Calculated properties

HfSnO4 (space group Cmmm) was studied in r2SCAN, where its hole self-trapping energy equals 0.31 eV and its depth of the self-trapped hole's level equals 1.40 eV.
Within RPBE, the TaPd6Cu2(0001) surface (space group P-31m) (slab: large) is found to have an adsorption energy of O by RPBE of 1.90 eV, an adsorption energy of OH by RPBE of 0.81 eV and an adsorption energy of O less that of OH by RPBE of 1.09 eV.